zinc-blende AsGa (F-43m), complex formed by a missing Ga atom and B replacing Ga (VGa–BGa), charge 0, spin 3/2, about Cs symmetry, nucleus: As with 4 Ga at 2.45 to 2.47 Å, 7.27 Å from the atom with the most spin, mean of 2 alike
functional: DD-PBE0 on HSE06 geometries
remark: the ground state is unsure; the isotropic part lacks core polarization
⁷⁵As isotropic hyperfine coupling constant a_iso: 10.3 MHz
axial hyperfine interaction parameter b for ⁷⁵As (where A∥ = a + 2b): 5.36 MHz

cubic SrTiO3 (Pm-3m) with Nb at 12.5% of the Ti positions and a dopant density of 2.1 × 10²¹ /cm³, periodically repeated neutral dopants, lattice constants fixed at the undoped r2SCAN values
functional: DFT (r2SCAN)
remark: not checked against measurements; forms that distort the whole host were lower
spin-orbit correction to the Fermi energy measured from the conduction band minimum of the undoped host with rigid bands at the same electron density: 0.010 eV

HCO adsorbed on Mo(110) already carrying 1.7 C6H6 adsorbates per square nanometre, slab cell with a surface area of 1.75 nm²
functional: RPBE//rev-vdW-DF2
remark: the same calculation in rev-vdW-DF2 missed its lab check on clean surfaces
formation energy taking CH4(g), H2O(g) and H2(g) as reference states: 1.02 eV

interstitial H near the interface of Si3N4 with Al0.25Ga0.75N of either polarity, Al0.25Ga0.75N side of interface 2, 2.0 Å in, N face (000-1) against Si3N4, bonds to 1 N when q = +1, to 3 Al when q = -1
functional: hybrid DFT (HSE06)
remark: one site in one model
spin-only total magnetic moment of the supercell, charge state 0: 1 Bohr magnetons
shortest bond distance from the H atom, to a neighbouring Al, charge state 0: 1.794 Å
IAO partial charge on H (charge state 0): -0.10 e
largest atomic Hirshfeld spin population, on N, charge state 0: 0.39 Bohr magnetons

adsorbate-free TiN(100), reaction H2S → SH* + H* (dissociative adsorption), in-plane supercell area 1.16 nm²
functional: rev-vdW-DF2//r2SCAN+rVV10
remark: not checked against measurements; its electronic state is in doubt
E_ads before reaction (negative = bound): -0.52 eV
reaction energy relative to the separated reactants: -0.63 eV

a-InZnO (In:Zn = 5:1), O atom (bonded to 3 In; to 4 In without the defect; 1.87 Å from the defect) at interstitial H (charge +1; as a hydroxyl; nearest metals In at 2.6 Å, In at 2.7 Å, In at 2.7 Å, In at 2.8 Å and In at 2.8 Å)
functional: DFT (r2SCAN)
remark: such values missed their lab check; a learned potential made the glass
¹⁷O quadrupole coupling C_Q (eQV_zz/h): 4.09 MHz
asymmetry ηQ of the quadrupole coupling tensor: 0.70

amorphous SiO2 with a surface F coverage of 4.1 nm⁻², etch step (*O)2SiF2 + COF2(g) → (*O)SiF3 + *OCOF (COF2 breaking the Si-O back bond; once the site has reacted with 1 HF), at the Si atom initially bonded to two F (1.56, 1.57 Å) and two O (1.60, 1.60 Å), 1.60 Å bond cleaved, 1.45 nm² surface cell
functional: transition-state theory on rev-vdW-DF2//r2SCAN+rVV10
remark: r2SCAN+rVV10 missed its lab check on barriers; one patch of a glass that a learned potential made; one site of one small amorphous model; the surface is metastable, as it has a lower form
decadic logarithm of the barrier-crossing frequency per vacant site in s⁻¹ from the gas at 1 Torr and 25 °C: -23.9
decadic logarithm of the barrier-crossing frequency per vacant site in s⁻¹ from the gas at 1 Torr and 250 °C: -13.5
decadic logarithm of the barrier-crossing frequency per vacant site in s⁻¹ from the gas at 1 Torr and 600 °C: -7.8
log10(k/s⁻¹) for barrier crossing from the adsorbed state at 25 °C: -18.3
log10(k/s⁻¹) for barrier crossing from the adsorbed state at 250 °C: -5.7
log10(k/s⁻¹) for barrier crossing from the adsorbed state at 600 °C: 1.0

single bismuth adatom at the B-type step edge, with its triangular microfacet, on ruthenium (0001)
functional: transition-state theory on r2SCAN+rVV10 with PBEsol's prefactor
remark: this method missed its lab check on barriers; the slab's magnetism may be an artefact
terrace hopping rate per path at 25 °C: 7.7e+08 s⁻¹
terrace hopping rate per path at 100 °C: 3.4e+09 s⁻¹
terrace hopping rate per path at 250 °C: 1.8e+10 s⁻¹
terrace hopping rate per path at 400 °C: 4.6e+10 s⁻¹

3-layer stack of α-In2Se3-type Ga2Se3 (fourfold side down) in AbBcA BaAcB AbBcA stacking, sites labeled bottom to top, uppercase for anions and lowercase for cations
functional: rev-vdW-DF2 with spin-orbit coupling
remark: not checked against measurements; rough, as the gap is nearly or fully closed
contribution of layer 2 from the bottom to the conduction band minimum: 0.00 %
contribution of layer 3 from the bottom to the conduction band minimum: 96 %

fluorinated monoclinic HfO2(001), with 7.6 bridging F per nm², C atom (bonded to H and 3 F) of intact adsorbed CHF3, coverage 0.95 per nm²
functional: r2SCAN ΔSCF on r2SCAN+rVV10 geometries
remark: not checked against measurements; one of several forms of this termination; the surface is metastable, as it has a lower form
initial-state contribution to the C 1s core-level shift relative to C bonded to H and 3 F in gaseous CHF3: 0.59 eV

the reaction Pt(CH2CHCH2)2(g) + 6 (CH3)2NNH2(g) → Pt(s) + 6 CH3NCH2(g) + 6 HCN(g) + 11 H2(g)
functional: CCSD(T) with measured sublimation enthalpies
ΔH_298K for the reaction: 5.67 eV

surface reaction (CH3)3CNH2_ads → CH3C(CH2)(CH3)NH2_ads + H_ads on Ir(111) with 6.8 × 10¹⁴ cm⁻² of preadsorbed Cl, slab cell with a surface area of 1.03 nm²
functional: RPBE//rev-vdW-DF2
remark: the reactant is unbound in this method, so this means little
activation barrier relative to the adsorbed reactant: 0.85 eV

reaction in which the OH⁻ anion, accompanied by the N(CH3)4⁺ cation, splits the Si–O bond of Si(CH3)2(OH)–OSi(OH)3 (a cluster model of a low-permittivity organosilicate) in water, 3 more waters included explicitly, 1 mol dm⁻³ etchant with its components already associated, proceeds associatively
functional: PBE0-D3(BJ)/SMD//B3LYP-D4
remark: this method missed its lab check
free energy of activation ΔG_act (25 °C, max. rise from reactants or any prior minimum): 92.0 kJ/mol
log₁₀(k_TST/s⁻¹) per bond (25 °C, [preassociated etchant] = 1 M): -3.3

MoS2 (P6_3/mmc), 2H polytype, [0001] uniaxial tension, all other stress components zero
functional: r2SCAN+rVV10
[2-1-10] lateral strain at a longitudinal tensile strain of 11.3%: -0.1 %
[2-1-10] lateral strain at a longitudinal tensile strain of 11.9%: -0.1 %
[2-1-10] lateral strain at a longitudinal tensile strain of 12.5%: -0.1 %
[2-1-10] lateral strain at a longitudinal tensile strain of 13.1%: -0.1 %
[2-1-10] lateral strain at a longitudinal tensile strain of 13.8%: -0.1 %
[2-1-10] lateral strain at a longitudinal tensile strain of 15%: -0.1 %

metathesis reaction GeCl(CH3)3 + Al(CH3)3 → Ge(CH3)4 + Al(CH3)2Cl in the gas phase
functional: ωB97M-V//ωB97X-D3(BJ)
remark: not checked against measurements
heat of reaction ΔH at 298 K: -65.0 kJ/mol
Gibbs free energy of the products relative to the reactants at 100 °C and 1 bar: -61.6 kJ/mol
Gibbs free energy of the products relative to the reactants at 200 °C and 1 bar: -61.0 kJ/mol
Gibbs free energy of the products relative to the reactants at 300 °C and 1 bar: -60.4 kJ/mol
Gibbs free energy of the products relative to the reactants at 400 °C and 1 bar: -59.8 kJ/mol

Be-substituted GaSb (F-43m, Ga-site dopant fraction 6.25%, dopant concentration 1.1×10²¹ cm⁻³), neutral dopant repeated periodically, cell clamped at the dopant-free r2SCAN+rVV10 lattice, SO coupling ignored
functional: HSE06 on r2SCAN geometries
remark: not checked against measurements
rigid-band EV − EF of the undoped host at the same hole density: 0.386 eV
DOS at the Fermi level in the rigid-band approximation (undoped host, same hole density): 4.7e+21 per eV per cm³